[r²SCAN] vacant Si site holding 2 added H near the interface between amorphous SiO2 and the amorphous InGaZnO4 beneath it, 1.8 Å from interface 1 on the amorphous SiO2 side (remark: one site in one model; this method missed its lab check): relaxed O-H bond length, charge +2 = 0.995 angstrom, harmonic wavenumber of the O-H stretching vibration for charge state +2 = 3119 cm-1, anharmonic O-H stretch wavenumber, charge state +2 = 2748 cm-1, harmonic O–deuterium stretch wavenumber, q = +2 = 2271 cm-1, anharmonic O–D stretching-mode wavenumber (q = +2) = 2078 cm-1
[r²SCAN] missing Al atom with H added, near the boundary of amorphous Al2O3 on amorphous InGaZnO4, 1.8 Å from interface 1 on the amorphous Al2O3 side (remark: one site in one model; this method missed its lab check): relaxed O-H bond length, charge -2 = 0.989 angstrom, harmonic wavenumber of the O-H stretching vibration for charge state -2 = 3265 cm-1, anharmonic O-H stretch wavenumber, charge state -2 = 2940 cm-1, harmonic O–deuterium stretch wavenumber, q = -2 = 2377 cm-1, anharmonic O–D stretching-mode wavenumber (q = -2) = 2208 cm-1
[r²SCAN+rVV10] O dangling bond (back-bonded to two Hf atoms) with added H near the amorphous HfO2/monolayer MoS2 interface, 1.2 Å from interface 1 on the amorphous HfO2 side (remark: one site in one model; this method missed its lab check): relaxed O-H bond length, charge 0 = 0.965 angstrom, harmonic wavenumber of the O-H stretching vibration for charge state 0 = 3750 cm-1, anharmonic O-H stretch wavenumber, charge state 0 = 3571 cm-1, harmonic O–deuterium stretch wavenumber, q = 0 = 2730 cm-1, anharmonic O–D stretching-mode wavenumber (q = 0) = 2634 cm-1
[r²SCAN] Si dangling bond (backed by one Ge, one O and one Si) with added OH near the interface of HfO2/SiO2 on Si0.5Ge0.5(001) strained to Si, lower Si0.5Ge0.5 (001) face against SiO2, interface 4, 0.4 Å into Si0.5Ge0.5 (remark: one site in one model; this method missed its lab check): relaxed O-H bond length, charge 0 = 0.966 angstrom, harmonic wavenumber of the O-H stretching vibration for charge state 0 = 3712 cm-1, anharmonic O-H stretch wavenumber, charge state 0 = 3509 cm-1, harmonic O–deuterium stretch wavenumber, q = 0 = 2702 cm-1, anharmonic O–D stretching-mode wavenumber (q = 0) = 2595 cm-1